When CsUVBr6 (space group P312) is calculated with r2SCAN+U+rVV10, the average electron effective mass is 12.00 mₑ.